Calculated properties

When one CO molecule on suspended monolayer 1H-MoS₂ with a single-ring hole, three Mo and three S columns in top view removed is calculated with HSE06-D3(BJ) on r²SCAN+rVV10 geometries (remark: r2SCAN+rVV10 missed its lab check on the few such cases measured; the empty sheet may be in a higher spin state; one such state, which may not be the lowest), the energy with respect to the free gas in the chemisorbed configuration is -2.01 eV. We ran rev-vdW-DF2 on r²SCAN+rVV10 geometries on free-standing porous graphene (one hexagon of six atoms removed, all 6 edge atoms singly H-terminated) with one NO molecule on it (remark: r2SCAN+rVV10 missed its lab check on the few such cases measured; partly strain, at r2SCAN+rVV10's lattice constant) and found that its saddle-point energy for passage through the sheet, referenced to the gas phase is 1.21 eV.